DFT results

Task: estimate the PET-OMAD-S (machine-learned potential) result for VCoGe (vanadium cobalt germanide) (Pnma) ((100) in-plane biaxial strain of +2%).
Answer: volume 12.6 Å³/atom

Q: What does hybrid DFT (HSE06) give for CrPdP (chromium palladium phosphide) (P-62m) (parallel spins)?
A: The calculated band gap is 0.00 eV.

Task: estimate the DFT (r2SCAN) result for intermetallic Hf2Pd2GaBi (P-4m2).
Answer: formation energy -0.60 eV/atom

Q: What does hybrid DFT (HSE06) give for intermetallic LiLuNiPb (F-43m)?
A: The calculated smallest direct gap is 0.964 eV and the hole mass (harmonic mean over directions) is 0.182 m_e.

Q: What does vdW-DF2 give for HfPtGe (hafnium platinum germanide) (P-62m)?
A: The formation energy is -0.62 eV/atom.

Q: What does DFT (r2SCAN) give for intermetallic ScAgAlSn (Pmmm)?
A: The lattice constant a is 4.201 Å, the lattice constant b is 4.216 Å, the lattice constant c is 4.381 Å, the density is 6.390 g/cm³ and the mean distance to the nearest neighbour is 2.976 Å.

Q: What does WC give for Pd2In3Bi (Fmm2)?
A: The density of states within about 0.2 eV of the Fermi level is 0.379 states/eV per atom.

Task: estimate the rev-vdW-DF2 result for Te3As4 (R-3m) (-3% axial strain in the [0001] direction).
Answer: energy relative to the unstrained cell 3.105 meV/atom and uniaxial stress, positive in tension -1.261 GPa